| Crystal | Space group | Case | Theory | Remark | Result |
|---|---|---|---|---|---|
| α-titanium | No. 194 | P = 12 GPa | DFT (r2SCAN) | - | density of states within about 0.2 eV of the Fermi level 0.827 states/eV per atom; mean Fermi velocity 3.366 10⁵ m/s |
| AlZrHf$_{2}$ | No. 25 | (010) plane strained biaxially by +1.6%, remaining dimensions unchanged | DFT (r2SCAN) | - | density of states within about 0.2 eV of the Fermi level 0.792 states/eV per atom; mean Fermi velocity 2.862 10⁵ m/s |
| NiPtGe$_{2}$ | No. 11 | - | PW91 | - | density of states within about 0.2 eV of the Fermi level 0.381 states/eV per atom |
| molybdenum monocarbide | No. 186 | - | DFT-PBEsol | - | density of states within about 0.2 eV of the Fermi level 0.423 states/eV per atom |
| Cu$_{3}$Co$_{5}$ | No. 187 | -2.4% equibiaxial strain in (0001) | AM05 | - | density of states within about 0.2 eV of the Fermi level 0.842 states/eV per atom; spin polarisation near the Fermi level -61.46 %; largest spin moment on one atom 1.629 μB |
| TiNbSe$_{2}$Te$_{2}$ | No. 156 | - | rev-vdW-DF2 | - | density of states within about 0.2 eV of the Fermi level 0.718 states/eV per atom |
| Zn$_{3}$MgS$_{4}$ | No. 221 | P = 10 GPa | PBE+D3(BJ) | doubtful | density of states within about 0.2 eV of the Fermi level 0.072 states/eV per atom |
| TiNbO4 | I-4m2 | +1.6% uniaxial strain along [110], other dimensions held | TPSS | - | density of states within about 0.2 eV of the Fermi level 0.505 states/eV per atom; spin polarisation near the Fermi level 74.29 %; largest spin moment on one atom 0.483 μB |
| V$_{2}$Hf$_{2}$TaN$_{5}$ | No. 160 | P = 4 GPa | revTPSS | - | density of states within about 0.2 eV of the Fermi level 0.601 states/eV per atom |
| SnSiGe$_{2}$ | No. 42 | (001) plane strained biaxially by +3%, remaining dimensions unchanged | DFT-PBEsol | - | density of states within about 0.2 eV of the Fermi level 0.083 states/eV per atom; energy relative to the unstrained cell 18.06 meV/atom; mean in-plane stress, positive in tension 3.521 GPa |
| Nb$_{2}$AsP | No. 44 | +1.5% uniaxial deformation along [010] | optB88-vdW | - | density of states within about 0.2 eV of the Fermi level 0.201 states/eV per atom; energy relative to the unstrained cell 2.105 meV/atom; uniaxial stress, positive in tension 2.807 GPa |
| In$_{2}$Ag | No. 160 | P = 0.5 GPa | DFT-PBE | - | density of states within about 0.2 eV of the Fermi level 0.394 states/eV per atom |
| simple cubic tin | - | - | r²SCAN+D3(BJ) | doubtful | density of states within about 0.2 eV of the Fermi level 0.539 states/eV per atom |
| titanium(III) oxychloride | No. 59 | +1.5% equibiaxial strain in (001) | DFT (LDA) | - | density of states within about 0.2 eV of the Fermi level 0.479 states/eV per atom; energy relative to the unstrained cell 3.816 meV/atom; mean in-plane stress, positive in tension 2.833 GPa |
| PdCoFe$_{2}$ | No. 123 | using the Fe$_{2}$CoNi cell parameters | DFT (LDA) | - | density of states within about 0.2 eV of the Fermi level 1.252 states/eV per atom; mean Fermi velocity 2.394 10⁵ m/s; spin polarisation near the Fermi level -55.82 %; largest spin moment on one atom 2.531 μB |
| TaN | P-62m | +1.5% biaxial strain in the (0001) plane | rVV10 | - | density of states within about 0.2 eV of the Fermi level 0.094 states/eV per atom |